Computed values

Within harmonic transition-state theory on r²SCAN+rVV10//rev-vdW-DF2, the decomposition of adsorbed SiH₂N(C(CH₃)(NCH(CH₃)₂))(CH(CH₃)₂) to adsorbed SiHN(C(CH₃)(NCH(CH₃)₂))(CH(CH₃)₂) and an adsorbed hydrogen atom on the silicon-terminated (111) surface of CoSi₂ (remark: the same calculation in rev-vdW-DF2 missed its lab check on barriers) is found to have a log10 k_fwd (s⁻¹) at 200 °C of 8.4, a log10 k_fwd (s⁻¹) at 300 °C of 9.2, a log10 k_fwd (s⁻¹) at 400 °C of 9.8 and a log10 kb (s⁻¹ per site, unit coverages) at 300 °C of 6.4.
the reaction Ru(cyclo[CCHCHCHCHCH])(tmm)* → Ru(tmm)* + cyclo[CCHCHCHCHCH]* on Ru(0001) (tmm: trimethylenemethane) was studied in harmonic transition-state theory on r²SCAN+rVV10//rev-vdW-DF2 (remark: the same calculation in rev-vdW-DF2 missed its lab check on barriers), where its log10 k_fwd (s⁻¹) at 200 °C equals 3.2, its log10 k_fwd (s⁻¹) at 300 °C equals 4.9, its log10 k_fwd (s⁻¹) at 400 °C equals 6.1 and its log10 kb (s⁻¹ per site, unit coverages) at 300 °C equals 10.2.
SiF₂N(CH₃)₂* → SiFN(CH₃)₂* + F* on the Si-terminated TaSi₂(101̄2) surface was studied in harmonic transition-state theory on optB88-vdW//rev-vdW-DF2 (remark: the same calculation in rev-vdW-DF2 missed its lab check on barriers), where its log10 k_fwd (s⁻¹) at 200 °C equals 0.9, its log10 k_fwd (s⁻¹) at 300 °C equals 3.0, its log10 k_fwd (s⁻¹) at 400 °C equals 4.5 and its log10 kb (s⁻¹ per site, unit coverages) at 300 °C equals 8.4.
Within harmonic transition-state theory on RPBE//rev-vdW-DF2, the elementary step cyclo[C(CH₃)(SiH)CHCHCHCH]* → C5H4Me* + SiH* on the silicon-terminated PtSi(011) surface (cell with b < a < c) is found to have a log10 k_fwd (s⁻¹) at 200 °C of 8.9, a log10 k_fwd (s⁻¹) at 300 °C of 9.8, a log10 k_fwd (s⁻¹) at 400 °C of 10.3 and a log10 kb (s⁻¹ per site, unit coverages) at 300 °C of 8.2.
Within harmonic transition-state theory on r²SCAN+rVV10//rev-vdW-DF2, the reaction CH3NH2* → CH2NH2* + H* on Si-terminated Mo3Si(110) (remark: the same calculation in rev-vdW-DF2 missed its lab check on barriers) is found to have a log10 k_fwd (s⁻¹) at 200 °C of -2.5, a log10 k_fwd (s⁻¹) at 300 °C of 0.1, a log10 k_fwd (s⁻¹) at 400 °C of 2.0, a log10 kb (s⁻¹ per site, unit coverages) at 300 °C of 3.1 and a reactive sticking coefficient at 300 °C (log10) of -5.7.
Within harmonic transition-state theory on RPBE//rev-vdW-DF2, the reaction SiBr2N(CH3)2* → N(CH3)2* + SiBr2* on Si-terminated TiSi(210) (axes b < c < a) is found to have a log10 k_fwd (s⁻¹) at 200 °C of 4.0, a log10 k_fwd (s⁻¹) at 300 °C of 5.4, a log10 k_fwd (s⁻¹) at 400 °C of 6.4 and a log10 kb (s⁻¹ per site, unit coverages) at 300 °C of 9.8.
the reaction SiHF2* → SiHF* + F* on Si-terminated C49-TiSi2(021) (axes a < c < b) was studied in harmonic transition-state theory on RPBE//rev-vdW-DF2, where its log10 k_fwd (s⁻¹) at 200 °C equals 5.4, its log10 k_fwd (s⁻¹) at 300 °C equals 6.7, its log10 k_fwd (s⁻¹) at 400 °C equals 7.6 and its log10 kb (s⁻¹ per site, unit coverages) at 300 °C equals 7.5.
Within harmonic transition-state theory on rev-vdW-DF2, the reaction ScBr3* + Al* → ScBr2* + AlBr* on Al/Sc-terminated Al3Sc(111) (remark: this method missed its lab check on barriers) is found to have a log10 of the forward reaction rate per site in s⁻¹ at unit coverages and 200 °C of 2.4, a log10 of the forward reaction rate per site in s⁻¹ at unit coverages and 300 °C of 4.2, a log10 of the forward reaction rate per site in s⁻¹ at unit coverages and 400 °C of 5.4 and a log10 kb (s⁻¹ per site, unit coverages) at 300 °C of 11.1.
Within harmonic transition-state theory on r²SCAN+rVV10//rev-vdW-DF2, the reaction SiI2* → SiI* + I* on Si-terminated NbSi2(10-12) (remark: the same calculation in rev-vdW-DF2 missed its lab check on barriers; the surface itself rearranges) is found to have a log10 k_fwd (s⁻¹) at 200 °C of 9.7, a log10 k_fwd (s⁻¹) at 300 °C of 10.2 and a log10 k_fwd (s⁻¹) at 400 °C of 10.6.
the reaction CF2O* → CF2* + O* on Cu(111) was studied in harmonic transition-state theory on optB88-vdW//rev-vdW-DF2 (remark: the same calculation in rev-vdW-DF2 missed its lab check on barriers), where its log10 k_fwd (s⁻¹) at 200 °C equals -4.4, its log10 k_fwd (s⁻¹) at 300 °C equals -1.8, its log10 k_fwd (s⁻¹) at 400 °C equals 0.1, its log10 kb (s⁻¹ per site, unit coverages) at 300 °C equals 10.7 and its reactive sticking coefficient at 300 °C (log10) equals -14.9.
SiFCH₃* -> SiCH₃* + F* on δ-Ni₂Si(100) with Ni termination, in the b < a < c setting was studied in harmonic transition-state theory on optB88-vdW//rev-vdW-DF2 (remark: the same calculation in rev-vdW-DF2 missed its lab check on barriers), where its log10 k_fwd (s⁻¹) at 200 °C equals 5.3, its log10 k_fwd (s⁻¹) at 300 °C equals 6.7, its log10 k_fwd (s⁻¹) at 400 °C equals 7.7 and its log10 kb (s⁻¹ per site, unit coverages) at 300 °C equals 8.6.
Within harmonic transition-state theory on r²SCAN+rVV10//rev-vdW-DF2, the step with initial state CH* and final state C* + H* on Mo (321) (remark: the same calculation in rev-vdW-DF2 missed its lab check on barriers) is found to have a log10 k_fwd (s⁻¹) at 200 °C of 5.8, a log10 k_fwd (s⁻¹) at 300 °C of 7.1, a log10 k_fwd (s⁻¹) at 400 °C of 8.0 and a log10 kb (s⁻¹ per site, unit coverages) at 300 °C of 4.4.